Simulation summary

When the elementary step Mo((CH3)3CN)2Cl2* → Mo((CH3)3CN)Cl2* + (CH3)3CN* on an Zn-precovered (14.3 nm⁻²) Mo(110) slab (1.75 nm² cell) is calculated with optB88-vdW//rev-vdW-DF2 (remark: the same calculation in rev-vdW-DF2 missed its lab check on clean surfaces' barriers; an adsorbed state may be short-lived; the barrier may be far too high, as the top wasn't joined to the reactant; no saddle, as the path falls straight to the products), the energy barrier of the proposed pathway from the adsorbed reactant is 1.11 eV.